{"compound": "N on O's site with added F near the interface of amorphous SiO2 on amorphous InGaZnO4 (model 2)", "system": "3.5 Å into the amorphous InGaZnO4 from interface 1", "method": "HSE06", "remark": "one site in one model; a metastable level; includes a wider rearrangement of the stack; this method missed its lab check", "transition level above valence band of amorphous InGaZnO4 (-1/-2) [eV]": 1.37}
{"compound": "defect complex V_O + 2 H near the heterointerface of an amorphous Al2O3 film on amorphous InGaZnO4", "system": "at a depth of 0.6 Å in amorphous Al2O3 from interface 1", "method": "HSE06", "remark": "one site in one model; one charge is only metastable; the passivant doesn't stay bonded at the defect; this method missed its lab check", "transition level above valence band of amorphous InGaZnO4 (+4/+2) [eV]": 2.73}